{"compound": "PtNiGe", "space_group": "P4/nmm", "system": "neutral Ni vacancy, 24-atom cell", "method": "AM05+SOC", "density of states within about 0.4 eV of the Fermi level [states/eV per atom]": 0.244}
{"compound": "ordered Hf₁.₅Zr₁.₅CP", "space_group": "Cm, No. 8", "method": "r2SCAN meta-GGA", "mean distance from Zr to its 2 nearest neighbours [Å]": 2.320, "mean distance from Hf to its 2 nearest neighbours [Å]": 2.273}
{"compound": "rock-salt InP", "space_group": "Fm-3m", "system": "Pt substituting for In, 1 in 16", "method": "r2SCAN+rVV10", "density of states within about 0.4 eV of the Fermi level [states/eV per atom]": 0.402}
{"compound": "Sc₃HfAl₈", "space_group": "Cm, No. 8", "system": "point defect Hf_Al⁰ (site 2 of 4), 36-atom simulation cell", "method": "HSE06 hybrid DFT", "density of states within about 0.4 eV of the Fermi level [states/eV per atom]": 0.431}
{"compound": "TiNb₂Mo₄Al", "space_group": "R-3m, No. 166", "method": "DFT (PBEsol)", "elastic constant C33 [GPa]": 323.2, "elastic constant C44 [GPa]": 59.10, "Poisson's ratio (Hill average)": 0.363, "longitudinal speed of sound in a polycrystal [km/s]": 5.842, "transverse speed of sound in a polycrystal [km/s]": 2.706, "elastic Debye temperature [K]": 362.2}
{"compound": "ordered Sn₀.₁₂₅Ge₀.₈₇₅", "space_group": "Pm, No. 6", "system": "point defect V_Ge⁰ (site 9 of 14), 32-atom simulation cell, Ge-rich chemical potentials", "method": "PET-MAD-S 1.6 (machine-learned potential)", "remark": "doubtful: a label or description may not fit the structure that was computed", "defect formation energy [eV]": 1.63}
{"compound": "Sr₅Bi₃", "space_group": "P6₃/mcm, No. 193", "system": "point defect Y_Sr (3-fold site), site fraction 1/20", "method": "r2SCAN meta-GGA", "lattice constant a [Å]": 9.678, "lattice constant c [Å]": 7.549, "mean distance from the doped site to its 3 nearest neighbours [Å]": 3.236, "change in volume per atom [%]": -1.443}
{"compound": "BiSb₃SeTe₅", "space_group": "Cm, No. 8", "system": "sheet, 2 monolayers", "method": "HSE06@PBE", "theoretical smallest direct gap [eV]": 0.742}